Computed values

formula & space group & system & method & remark & result \\
\hline
C dangling bond (backed by three Si, a C adatom on the hollow site) near the interface of SiO2 on the polar faces of 4H-SiC (model 4) & - & 0.5 Å into the amorphous SiO2 from interface 1, the Si face, (0001), of 4H-SiC against SiO2, total charge 0, reaction: C• + H2 → C-H + H & r2SCAN & one path at one site in one model; the released atom ends up bonded, not free; the same calculation in HSE06 missed its lab check & forward activation energy 0.43 eV; reverse barrier 2.66 eV; reaction energy, ΔE -2.23 eV \\
TiAl & P4/mmm & free-standing 0.76 nm diameter [110] nanowire, indices of the four-atom cell, 8 atoms per repeat, as Al4Ti4, 300 K, current along the wire & r2SCAN & not checked against measurements; magnetic here, unlike the bulk, perhaps spuriously & conductance in the ballistic limit 2.75 G₀; G_ballistic/A 0.466 ×10¹⁵ S/m²; ballistic conductance per unit area relative to bulk 0.554; σ/σ_bulk (same constant τ) 0.634; G↑/(G↑ + G↓) in the ballistic limit (↑ = majority spin) 63 % \\
the gas-phase reaction SrMe2 → SrMe + Me & - & - & PBE0-D3(BJ) & - & interatomic distance from strontium to the carbon atom of the leaving ligand in the reactant 2.516 Å; total Wiberg-Mayer bond index to the leaving ligand 0.46; relaxed bond stiffness (inverse compliance) of the bond being cleaved 93 N/m; sum of Bader atomic charges over the leaving ligand in the reactant -0.75 e; electronic bond dissociation energy without fragment relaxation 235 kJ/mol \\
HCl-modified α-Al2O3(0001) (2.9 molecules/nm² adsorbed on the bare surface) & - & reaction HCl(g) → HCl(surface, split or whole), surface area of 1.37 nm² per cell & RPBE//r²SCAN+rVV10 & not checked against measurements & mean energy of reaction for building up this coverage from zero -1.74 eV; mean reaction energy between 0.7 nm⁻² and this coverage -1.71 eV \\
fully strained Al0.25Ga0.75As epilayer on GaAs(001) & - & mean line of the regular Al atoms inside the Al0.25Ga0.75As in a stack & PBEsol ΔSCF on HSE06 geometries & one small model of the interface; the alloy is an ordered stand-in & Al 2p CEBE relative to E_v of GaAs, calibrated using a single measured line 73.61 eV \\
nitrogen–oxygen neutral-atom pair in isolation & - & spin-polarized (unrestricted), lowest state found & scalar-relativistic r²SCAN & - & ⟨S^2⟩ at 0.05 Å separation 0.76; ⟨S^2⟩ at 0.07 Å separation 0.76; ⟨S^2⟩ at 0.1 Å separation 0.77; ⟨S^2⟩ at 0.125 Å separation 0.77; ⟨S^2⟩ at 0.15 Å separation 3.75; ⟨S^2⟩ at 0.2 Å separation 3.75 \\
pristine CoSi2(111) terminated by a complete Si–Co–Si triple layer & - & W atom (in F5W; bonded to 5 F, and to Co of the surface) of reacted WF6 (split into F5W (on Co and Si) and F (on Si)), adsorbate coverage of 0.91 per nm² & PBEsol ΔSCF on r²SCAN+rVV10 geometries & its lab check passed, but had no case like this; its calibration, in a metal, may not carry over; other products may be lower; less sure for a transition metal in a compound & W 4f7/2 XPS peak position on a Fermi-referenced binding-energy scale calibrated with one measured line 33.64 eV \\
germanium-alloyed rutile TiO2 containing 4 Ge in place of Ti per 8 formula units & - & single SQS, zero stress, space group Cm & HSE06 on r²SCAN+rVV10 geometries & not checked against measurements & calculated energy band gap 3.2 eV \\